Computed values

Experimentally, unstrained CdS (phase not stated) has a band gap of 2.42 eV (direct, bulk).
Q: What does PBE give for CdS (P63mc) (+2.4% shear strain between [11-20] and [1-100])?
A: The calculated band gap Eg is 1.01 eV.